Ir2 La3 (10-11) in R-3 by r2SCAN -> electron work function 2.8 eV
Al1 Hf1 Sc1 Si2 (110) in Imm2 by r2SCAN -> electron work function 4.4 eV